Simulation summary

r²SCAN gives KSr7V4O16TeI in Cm a mass density of 4.06 g/cm^3 and a cohesive energy (E_coh) of 5.59 eV atom⁻¹.
r2SCAN+rVV10 predicts that trigonal Bi2 C2 Ti3 in P-3m1, no. 164 (no spin) has a mass density of 8.10 g/cm^3, a cohesive energy (E_coh) of 5.73 eV atom⁻¹ and a DOS at EF of 0.351 per eV per atom.
r²SCAN predicts that hexagonal B2 Ho1 Os3 in P6/mmm, no. 191 has a mass density of 15.84 g/cm^3 and a DOS at EF of 0.459 per eV per atom.
r²SCAN gives rhombohedral Ca1 K2 O8 S2 in R-3m, no. 166 a mass density of 3.01 g/cm^3, a formation energy with respect to competing phases of 4 meV/atom and a cohesive energy (E_coh) of 4.70 eV atom⁻¹.
r²SCAN predicts that orthorhombic Bi1 O64 Zr31 in Amm2, no. 38 has a mass density of 6.17 g/cm^3, a formation energy with respect to competing phases of 34 meV/atom and a cohesive energy (E_coh) of 7.38 eV atom⁻¹.
r2SCAN+rVV10 gives orthorhombic Ge7 Si6 Sn2 in C222₁, no. 20 a mass density of 4.37 g/cm^3 and a cohesive energy (E_coh) of 4.23 eV atom⁻¹.
r2SCAN+U gives triclinic Ge1 Ni1 O2 in P1, no. 1 a mass density of 5.40 g/cm^3.
r²SCAN gives monoclinic Ga1 In1 O3 in C2/c, no. 15 a mass density of 6.28 g/cm^3 and a cohesive energy (E_coh) of 4.72 eV atom⁻¹.
r²SCAN gives orthorhombic Bi1 O7 Y3 in Pnma, no. 62 a mass density of 6.42 g/cm^3, a formation energy with respect to competing phases of 49 meV/atom and a cohesive energy (E_coh) of 6.09 eV atom⁻¹.
r²SCAN predicts that rhombohedral Al2 Hf1 Mg1 N4 in R-3m, no. 166 has a mass density of 5.87 g/cm^3, a formation energy with respect to competing phases of 171 meV/atom and a cohesive energy (E_coh) of 5.79 eV atom⁻¹.
r2SCAN+rVV10 gives In2AsSe in P-3m1 a mass density of 5.47 g/cm^3, a formation energy with respect to competing phases of 41 meV/atom and a cohesive energy (E_coh) of 3.23 eV atom⁻¹.
r²SCAN predicts that monoclinic N11 Y6 Zr6 in C2/m, no. 12 has a mass density of 6.42 g/cm^3, a cohesive energy (E_coh) of 6.73 eV atom⁻¹ and a DOS at EF of 0.194 per eV per atom.
r2SCAN+U gives tetragonal Cu2 O4 Th1 in I4₁/a, no. 88 a mass density of 8.42 g/cm^3 and a formation energy with respect to competing phases of 71 meV/atom.
r2SCAN+U gives Li2Zn11Ni9Al2O24 in P-3m1 a mass density of 6.33 g/cm^3 and a formation energy with respect to competing phases of 72 meV/atom.
r²SCAN predicts that orthorhombic B4 Bi2 Na1 Ta11 in Pmm2, no. 25 has a mass density of 13.86 g/cm^3, a formation energy with respect to competing phases of 73 meV/atom, a cohesive energy (E_coh) of 6.94 eV atom⁻¹ and a DOS at EF of 0.42 per eV per atom.
r²SCAN predicts that cubic Ni4 Sn1 Zr1 in F-43m, no. 216 has a mass density of 9.11 g/cm^3, a formation energy with respect to competing phases of 29 meV/atom, a cohesive energy (E_coh) of 4.95 eV atom⁻¹ and a DOS at EF of 0.83 per eV per atom.
r²SCAN gives monoclinic Bi11 Cu12 Gd1 Mg1 S36 Sr11 in Pm, no. 6 a mass density of 5.51 g/cm^3 and a cohesive energy (E_coh) of 3.92 eV atom⁻¹.
r2SCAN+rVV10 gives In4SnS8 in R3m a mass density of 4.55 g/cm^3, a formation energy with respect to competing phases of 17 meV/atom and a cohesive energy (E_coh) of 3.67 eV atom⁻¹.
r²SCAN predicts that rhombohedral Ag1 As2 Cr2 S4 in R-3m, no. 166 has a mass density of 4.62 g/cm^3, a formation energy with respect to competing phases of 43 meV/atom, a cohesive energy (E_coh) of 3.64 eV atom⁻¹ and a DOS at EF of 0.29 per eV per atom.
r2SCAN+rVV10 gives orthorhombic Ag1 Cs1 Se3 U1 in Cmcm, no. 63 a mass density of 6.59 g/cm^3, a formation energy with respect to competing phases of -47 meV/atom and a cohesive energy (E_coh) of 4.32 eV atom⁻¹.
r²SCAN predicts that monoclinic F32 Ga7 In8 Mo1 in Pm, no. 6 has a mass density of 4.56 g/cm^3, a formation energy with respect to competing phases of 56 meV/atom and a cohesive energy (E_coh) of 4.02 eV atom⁻¹.
In experiments on O3 Tl1 V1 (Pbcm), the density is 6.09 g/cm³ (290 K). r²SCAN gives monoclinic O3 Tl1 V1 in Pc, no. 7 a mass density of 5.75 g/cm^3 and a cohesive energy (E_coh) of 5.15 eV atom⁻¹.
r²SCAN gives rhombohedral Cs1 Mg1 O4 Sn1 Tl1 in R3, no. 146 a mass density of 5.96 g/cm^3, a formation energy with respect to competing phases of 92 meV/atom and a cohesive energy (E_coh) of 4.19 eV atom⁻¹.
r²SCAN predicts that NbPd3 in P63/mmc has a mass density of 11.18 g/cm^3, a formation energy with respect to competing phases of 30 meV/atom, a cohesive energy (E_coh) of 5.10 eV atom⁻¹ and a DOS at EF of 0.56 per eV per atom.
r2SCAN+rVV10 predicts that tetragonal Ag2 Hg1 Sn1 Te4 in I-42m, no. 121 has a mass density of 6.51 g/cm^3, a formation energy with respect to competing phases of 20 meV/atom, a cohesive energy (E_coh) of 2.71 eV atom⁻¹ and a DOS at EF of 0.01 per eV per atom.
r2SCAN+rVV10 predicts that Mg2CoCuSb2 in P-4m2 has a mass density of 6.09 g/cm^3, a formation energy with respect to competing phases of 78 meV/atom, a cohesive energy (E_coh) of 3.29 eV atom⁻¹ and a DOS at EF of 0.40 per eV per atom.
r²SCAN gives tetragonal Pd2 Ru1 Zr2 in I4/mmm, no. 139 a mass density of 9.56 g/cm^3, a formation energy with respect to competing phases of 31 meV/atom, a cohesive energy (E_coh) of 5.90 eV atom⁻¹ and a DOS at EF of 0.41 per eV per atom.
r²SCAN gives tetragonal ordered SrW₀.₅Mo₀.₅O₄ in I-4, no. 82 a mass density of 5.51 g/cm^3 and a cohesive energy (E_coh) of 6.16 eV atom⁻¹.
r²SCAN gives trigonal Ag9 Li4 Te2 in P-3, no. 147 a mass density of 6.76 g/cm^3, a formation energy with respect to competing phases of 163 meV/atom, a cohesive energy (E_coh) of 2.76 eV atom⁻¹ and a DOS at EF of 0.22 per eV per atom.
Experiment gives Si1 U3 (I4/mcm) a density of 15.58 g/cm³ (body-centered tetragonal, X-ray diffraction). r²SCAN predicts that tetragonal Si1 U3 in I4/mcm, no. 140 has a mass density of 16.19 g/cm^3, a formation energy with respect to competing phases of 6 meV/atom, a cohesive energy (E_coh) of 5.52 eV atom⁻¹ and a DOS at EF of 1.56 per eV per atom.
r²SCAN predicts that tetragonal Al10 Cu1 Pt1 Ti3 in P4/mmm, no. 123 has a mass density of 4.77 g/cm^3, a formation energy with respect to competing phases of 50 meV/atom, a cohesive energy (E_coh) of 4.47 eV atom⁻¹ and a DOS at EF of 0.45 per eV per atom.
r²SCAN predicts that Hf19C12Te5 in P3m1 has a mass density of 12.11 g/cm^3, a formation energy with respect to competing phases of 62 meV/atom, a cohesive energy (E_coh) of 7.13 eV atom⁻¹ and a DOS at EF of 0.27 per eV per atom.